* bare tetragonal SrTiO3(001), TiO2-ended, ordered monolayer of the carboxylic acid C7H6O2 (R-COOH → RCOO* + H*, R = phenyl, H* on a surface anion), molecules packed at 2.2 per nm², 2 to a cell: rev-vdW-DF2 (remark: this kind of calculation missed its lab check; such changes were mostly too negative) change in work function on coating (the step in the vacuum level, with no band bending) -1.18 eV
* rutile TiO2, clean (110) surface, ordered monolayer of the thiol C6HF5S (R-SH → RS* + H*, R = pentafluorophenyl, H* on a surface anion), molecules packed at 2.61 per nm², 1 to a cell: rev-vdW-DF2 (remark: this kind of calculation missed its lab check; sensitive to the slab's thickness; such changes were mostly too negative) change in work function on coating (the step in the vacuum level, with no band bending) 0.41 eV
* clean (110) facet of NiAl, ordered monolayer of the carboxylic acid C11H5F17O2 (R-COOH → RCOO* + ½ H2, R = 1H,1H,2H,2H-perfluorodecyl), molecules packed at 2.89 per nm², 1 to a cell: optB88-vdW on rev-vdW-DF2 geometries (remark: this kind of calculation missed its lab check; such changes were mostly too negative; noisy by about 0.05 eV) change in work function on coating 0.17 eV
* clean Rh(111), ordered monolayer of the phosphonic acid C11H23O3P (R-PO(OH)2 → RPO3H* + ½ H2, R = undec-10-enyl), molecules packed at 4.02 per nm², 1 to a cell: rev-vdW-DF2 (remark: this kind of calculation missed its lab check; such changes were mostly too negative) change in work function on coating -1.47 eV
* clean (110) facet of RuAl, ordered monolayer of the carboxylic acid C12H24O3 (R-COOH → RCOO* + ½ H2, R = 11-hydroxyundecyl), molecules packed at 3.19 per nm², 2 to a cell: optB88-vdW on rev-vdW-DF2 geometries (remark: this kind of calculation missed its lab check; r2SCAN+rVV10's magnetism here may be an artefact; such changes were mostly too negative; noisy by about 0.05 eV) change in work function on coating -1.06 eV
* clean (111) facet of Cu2O, ordered monolayer of the amine C10H6F17N (R-NH2 → RNH2*, R = 1H,1H,2H,2H-perfluorodecyl), molecules packed at 2.15 per nm², 2 to a cell: rev-vdW-DF2 (remark: this kind of calculation missed its lab check; such changes were mostly too negative; a non-stoichiometric surface may be more stable; includes a rearrangement of the surface) change in work function on coating (the step in the vacuum level, with no band bending) -1.37 eV
* bare Mo(110), ordered monolayer of the phosphonic acid C7H9O3P (R-PO(OH)2 → RPO3H* + ½ H2, R = benzyl), 4.09 molecules per nm², 2 per cell: rev-vdW-DF2 (remark: this kind of calculation missed its lab check; such changes were mostly too negative) change in work function on coating -1.80 eV
* clean W(110), ordered monolayer of the thiol C11H25NS (R-SH → RS* + ½ H2, R = 11-aminoundecyl), molecules packed at 3.54 per nm², 1 to a cell: optB88-vdW on rev-vdW-DF2 geometries (remark: this kind of calculation missed its lab check; such changes were mostly too negative; noisy by about 0.05 eV) change in work function on coating -2.49 eV
* adsorbate-free α-Al2O3(0001), ordered monolayer of the carboxylic acid C13H26O2 (R-COOH → RCOO* + H*, R = dodecyl, H* on a surface anion), molecules packed at 2.56 per nm², 1 to a cell: rev-vdW-DF2 (remark: this kind of calculation missed its lab check; such changes were mostly too negative) change in work function on coating (the step in the vacuum level, with no band bending) -0.95 eV
* bare m-HfO2(001) surface, ordered monolayer of the thiol C11H25NS (R-SH → RS* + H*, R = 11-aminoundecyl, H* on a surface anion), molecules packed at 2.53 per nm², 2 to a cell: optB88-vdW on rev-vdW-DF2 geometries (remark: this kind of calculation missed its lab check; such changes were mostly too negative; the surface may rebuild to a lower form) change in work function on coating (the step in the vacuum level, with no band bending) -0.72 eV
* clean Au(111), ordered monolayer of the carboxylic acid C11H5F17O2 (R-COOH → RCOO* + ½ H2, R = 1H,1H,2H,2H-perfluorodecyl), molecules packed at 2.75 per nm², 1 to a cell: rev-vdW-DF2 (remark: this kind of calculation missed its lab check; such changes were mostly too negative; without the herringbone reconstruction) change in work function on coating 0.20 eV
* bare m-ZrO2(-111) surface, ordered monolayer of the phosphonic acid C11H26NO3P (R-PO(OH)2 → RPO3H* + H*, R = 11-aminoundecyl, H* on a surface anion), molecules packed at 4.51 per nm², 2 to a cell: r²SCAN+rVV10 on rev-vdW-DF2 geometries (remark: this kind of calculation missed its lab check; such changes were mostly too negative; a proton has passed between the heads, so the equation gives their average form) change in work function on coating (the step in the vacuum level, with no band bending) -1.16 eV
* bare CoSi2(111), ending in a Si-Co-Si trilayer, ordered monolayer of the amine C4H11N (R-NH2 → RNH2*, R = butyl), molecules packed at 5.47 per nm², 2 to a cell: r²SCAN+rVV10 on rev-vdW-DF2 geometries (remark: this kind of calculation missed its lab check; such changes were mostly too negative; not every molecule is bonded to the surface) change in work function on coating -2.88 eV